At the r2SCAN level, Y2Pd2In(100) surface (space group P4/mbm) (7.7 Å film) shows a surface energy of 1.41 J/m2.
According to LDA, ordered Cd0.4Zn0.6S0.2Te0.8(11-20) surface (space group R3m) (8.6 Å film) (remark: doubtful: it includes the strain energy of another functional's geometry) has a surface energy of 0.26 J/m2.
At the MACE-MPA-0 (machine-learned potential) level, Na4UO5(001) surface (space group I4/m) (4.6 Å film) shows a surface energy of 0.51 J/m2.
According to SevenNet-0 (machine-learned potential), Ag4Cu3Al(11-20) surface (space group R3m) (5.6 Å film) has a surface energy of 0.96 J/m2.
When V (bcc, Im-3m) is measured, the mean surface energy is 2.5 J/m². At the AM05 level, V(001) surface (space group Fd-3m) (8.0 Å film) (remark: doubtful: it includes the strain energy of another functional's geometry) shows a surface energy of 3.13 J/m2.
At the LDA level, the (110) surface of TaPt (space group P4/nmm) (14.2 Å film) (remark: doubtful: it includes the strain energy of another functional's geometry) shows a surface energy of 2.55 J/m2.
At the WC level, Ag4ZnIn2(100) surface (space group C2/m) (11.9 Å film) (remark: doubtful: it includes the strain energy of another functional's geometry) shows a surface energy of 0.82 J/m2.
At the PBEsol level, MnSe2O5(001) surface (space group C2/c) (7.6 Å film) shows a surface energy of 0.20 J/m2.
At the r2SCAN level, the (100) surface of TiMoVO6 (space group P42nm) (9.4 Å film) shows a surface energy of 0.87 J/m2.
At the MACE-MPA-0 (machine-learned potential) level, ordered Zr0.75Ti0.25N(100) surface (space group I4/mmm) (9.0 Å film) shows a surface energy of 1.35 J/m2.
At the rVV10 level, the (010) surface of SnGe4Te5 (space group Cm) (8.4 Å film) (remark: doubtful: it includes the strain energy of another functional's geometry) shows a surface energy of 0.37 J/m2.
At the MACE-MPA-0 (machine-learned potential) level, VRuRhZn(110) surface (space group F-43m) (6.3 Å film) shows a surface energy of 1.92 J/m2.
At the LDA level, TiTaCo2(110) surface (space group P4/mmm) (8.0 Å film) (remark: doubtful: it includes the strain energy of another functional's geometry) shows a surface energy of 2.80 J/m2.
According to PET-OMAD-S (machine-learned potential), CuPS(010) surface (space group Pnma) (8.8 Å film) has a surface energy of 0.56 J/m2.
According to PBEsol, MnAl5(10-10) surface (space group P-62m) (12.1 Å film) has a surface energy of 1.45 J/m2.
According to BEEF-vdW, CoNiZn2(110) surface (space group Fm-3m) (4.0 Å film) (remark: doubtful: it includes the strain energy of another functional's geometry) has a surface energy of 1.36 J/m2.
At the r2SCAN level, ordered Mg2PtIn0.5Al0.5(11-20) surface (space group P-6m2) (6.7 Å film) shows a surface energy of 1.09 J/m2.
According to optPBE-vdW, Ga2AlBAs4(010) surface (space group Cm) (5.7 Å film) (remark: doubtful: it includes the strain energy of another functional's geometry) has a surface energy of 0.73 J/m2.
According to GAM, ZnWO4(010) surface (space group P21/c) (9.3 Å film) (remark: doubtful: it includes the strain energy of another functional's geometry) has a surface energy of -0.46 J/m2.
At the PET-OMat-S (machine-learned potential) level, NbAu(110) surface (space group P4/mmm) (10.0 Å film) shows a surface energy of 1.70 J/m2.
At the HSE06 level, the (010) surface of YWN3 (space group C2/m) (5.3 Å film) shows a surface energy of 1.53 J/m2.
According to PBEsol, Rb2CaZn2Se4(010) surface (space group C2/m) (4.1 Å film) has a surface energy of 0.33 J/m2.
At the SevenNet-0 (machine-learned potential) level, the (11-20) surface of V4AuC2S (space group P-6m2) (6.0 Å film) shows a surface energy of 1.92 J/m2.
According to LDA, NaCdAs(110) surface (space group F-43m) (13.8 Å film) has a surface energy of 0.54 J/m2.
According to PBEsol, Ca3PdIn3Sn2(10-10) surface (space group P-62m) (19.6 Å film) has a surface energy of 0.82 J/m2.
At the HSE06 level, Nb3WCN3(11-20) surface (space group P3m1) (7.3 Å film) (remark: doubtful: it includes the strain energy of another functional's geometry) shows a surface energy of 3.48 J/m2.
At the PBEsol level, the (010) surface of MgCoGa2 (space group P21/c) (7.1 Å film) shows a surface energy of 1.64 J/m2.
At the r2SCAN+D3(BJ) level, InGa2P3(100) surface (space group C2/m) (11.9 Å film) (remark: doubtful: it includes the strain energy of another functional's geometry) shows a surface energy of 1.00 J/m2.
At the SG4 level, the (10-10) surface of Sc4RhCu2Ga (space group R-3m) (6.6 Å film) (remark: doubtful: it includes the strain energy of another functional's geometry) shows a surface energy of 1.70 J/m2.
According to HSE03, ordered PbS0.5Se0.5(100) surface (space group P4/nmm) (13.0 Å film) (remark: doubtful: it includes the strain energy of another functional's geometry) has a surface energy of 0.25 J/m2.
At the r2SCAN level, CuMnBiSe3(010) surface (space group P21/m) (7.9 Å film) (remark: not the ground state) shows a surface energy of 0.21 J/m2.
At the LDA level, Ti2TaSn(110) surface (space group P4/mmm) (9.6 Å film) (remark: doubtful: it includes the strain energy of another functional's geometry) shows a surface energy of 1.92 J/m2.